First-principles data

## Sn2Al4Ca3 [P-62m]
r²SCAN results
remark: metallic, and in good metals electrons carry most of the heat
electron thermal conductivity ke at 300 K (WF law): 26 W/m-K
ratio of bulk modulus to shear modulus: 1.67
longitudinal speed of sound: 5.13 km s⁻¹
transverse acoustic velocity: 2.96 km s⁻¹
mean acoustic wave velocity: 3.28 km s⁻¹
T_Debye: 340 K
κph,min: 0.74 W/m-K

## Yb2(C3H2O6)3·6H2O [R32]
r²SCAN+rVV10 results
ΔEf: -1.32 eV per atom

## spinel Rh2CdO4
r²SCAN + spin-orbit coupling results
energy separation of the spin-split valence bands: 0.00 meV
valence-band spin-splitting coefficient α: 0.00 eV Å
SOC-induced conduction-band spin splitting: 0.00 meV
SOC-induced spin-splitting parameter α (conduction band): 0.00 eV Å

## In2Ca3Si4 [C2/m]
r²SCAN results
shear elastic modulus: 25.8 GPa
E-modulus: 66.4 GPa
Poisson's ratio (μ): 0.29
calculated density: 3.65 g cm⁻³
B: 49.0 GPa
elastic anisotropy (universal index): 1.6

## CdRbCsCl4 [I4mm]
r²SCAN+rVV10 shifted to the HSE06 gap results
no(589 nm): 1.70
index of refraction for c-polarized light (589 nm): 1.71

## Rh3Pu2Si [R-3m]
r²SCAN results
main component Vzz of the EFG tensor at Rh: 8.60 ×10²¹ V/m²
ηQ(Rh): 0.94
main component Vzz of the EFG tensor at Si: -2.24 ×10²¹ V/m²
ηQ(Si): 0.30

## Mg3Yb4H14 [P-62m]
r²SCAN results
shortest Mg–H distance: 1.81 Å
shortest Yb–H distance: 2.25 Å

## ScZr2Ni9 [R-3m]
r²SCAN results
unscreened plasma frequency: 2.64 eV
rms Fermi velocity ⟨v_F²⟩^(1/2): 1.93 ×10⁵ m/s
resistivity–mean free path product (ρλ): 15.9 ×10⁻¹⁶ Ω m²
plasma frequency along the direction where it is lowest: 2.39 eV
max. plasma freq.: 2.75 eV
figure of merit ρλ along the optimal transport axis: 14.9 ×10⁻¹⁶ Ω m²

## Al11Ga [P6/mmm]
r²SCAN results
absorption cross section per unit volume of a small sphere in water from 400 to 700 nm: 1.6 μm²/μm³
absorption cross section per unit volume of a small sphere in water from 700 to 1350 nm: 0.42 μm²/μm³

## Al3NiCa3Si2 [P-62m]
r²SCAN results
remark: metallic, and in good metals electrons carry most of the heat
electron thermal conductivity ke at 300 K (WF law): 20 W/m-K
ratio of bulk modulus to shear modulus: 1.29
longitudinal speed of sound: 7.04 km s⁻¹
transverse acoustic velocity: 4.35 km s⁻¹
mean acoustic wave velocity: 4.80 km s⁻¹
T_Debye: 530 K
κph,min: 1.2 W/m-K

## Ag2Mg2Ba [I4/mmm]
r²SCAN results
remark: metallic, and in good metals electrons carry most of the heat
ratio of bulk modulus to shear modulus: 2.68
longitudinal speed of sound: 3.39 km s⁻¹
transverse acoustic velocity: 1.69 km s⁻¹
mean acoustic wave velocity: 1.90 km s⁻¹
T_Debye: 189 K
κph,min: 0.42 W/m-K

## AgCo2S4 [Fd-3m]
HSE results
calculated VBM–CBM gap: 0.00 eV

## Aurivillius-phase Nb2Bi2BaO9
r²SCAN results
hole eff. mass (ab plane): 1.8 m_e

## half-Heusler HfIrSb [F-43m]
r²SCAN + spin-orbit coupling results
r2SCAN Eg w/ SOC: 1.17 eV

## In7AuCa2 [P-4m2]
r²SCAN results
calculated density: 6.72 g cm⁻³

## Sc6GaP2 [Immm]
r²SCAN results
average QTAIM atomic volume of Sc: 15.4 Å3
average QTAIM atomic volume of Ga: 33.2 Å3
average QTAIM atomic volume of P: 26.2 Å3

## HgGeI4 [C2/m]
HSE results
calculated VBM–CBM gap: 1.59 eV

## ScK2RbI6 [R3]
r²SCAN+rVV10 results
mean Bader charge on rubidium atoms: 0.82 e
mean Bader charge on potassium atoms: 0.84 e
mean Bader charge on scandium atoms: 1.84 e
mean Bader charge on iodine atoms: -0.72 e

## Cs2V2O9P2 [P-1]
r²SCAN+U results
net magnetic moment μ: 0.00 Bohr magnetons per atom

## TiCuLa2S5 [Cmc2_1]
r²SCAN results
occupation n_5d per La atom: 1.8
occupation n_4f per La atom: 0.2
La 4f-band center vs. VBM (occupied states): -2.55 eV
occupation n_3d per Cu atom: 9.6
Cu 3d-band center vs. VBM (occupied states): -2.51 eV
occupation n_3d per Ti atom: 2.7

## Ag2GeTeO6 [R3]
r²SCAN results
C11: 223 GPa
C12: 110 GPa
C13: 68.5 GPa
C33: 149 GPa
C44: 0.5 GPa
C14: 5.7 GPa

## ordered Sr0.5Ca0.5Ge [Pmc2_1]
r²SCAN results
ΔEf: -0.71 eV per atom

## GaHg3I [P1]
r²SCAN+rVV10 results
occupation n_5d per Hg atom: 10
centroid of the occupied Hg 5d PDOS (EF = 0): -6.99 eV
occupation n_4s per Ga atom: 1.6
centroid of the occupied Ga 4s PDOS (EF = 0): -5.76 eV
occupation n_4p per Ga atom: 2.1
occupation n_5p per I atom: 5.4

## NpMgLi2Se4 [P2/m]
r²SCAN results
ΔEf: -1.53 eV per atom